{"formula": "hcp iron", "case": "substitutional chromium impurity, 1 out of 36", "xc": "PBEsol", "remark": "doubtful: the cells may be in different spin or electronic states, so their differences needn't come from the stated change", "M_tot per cell [μB]": 0.137}
{"formula": "Ta₂Co₆B", "sg": "Fm-3m, cubic", "xc": "r2SCAN", "remark": "doubtful: the average over energy may be far from the value at the Fermi level itself, and can even change the other way", "spin polarization around the Fermi energy [%]": -32.93}
{"formula": "BaMg₂S₃", "sg": "Immm, orthorhombic", "case": "neutral barium vacancy, relative to the pure elements, supercell of 30 atoms", "xc": "PBEsol", "remark": "doubtful", "E_form [eV]": 7.02}
{"formula": "Mg₃AgZn₈", "sg": "P3m1, trigonal", "case": "neutral zinc vacancy (site 2 of 4), supercell of 36 atoms", "xc": "r2SCAN", "maximum host-atom displacement Δr_max [Å]": 0.119}
{"formula": "PtAgO₂(001) surface", "sg": "P2/m, monoclinic", "case": "14.0 Å thin film", "xc": "PBEsol", "work function Φ [eV]": 5.57}
{"formula": "Pt₈Sn(110) surface", "sg": "I4/mmm, tetragonal", "case": "11.8 Å thin film", "xc": "HSE06", "electronic DOS in a window of about ±0.2 eV centered on the Fermi energy [states/eV per atom]": 0.779}
{"formula": "V₂Ga", "case": "film with its surfaces parallel to the (110) planes, around 11 angstroms thick, outermost gallium swapped out for tin", "xc": "PBEsol", "work function Φ [eV]": 4.61}
{"formula": "TiCoGe", "sg": "Pnma, orthorhombic", "xc": "r2SCAN", "a-axis lattice constant [Å]": 6.203, "b [Å]": 3.779, "cell parameter along the c axis [Å]": 6.950}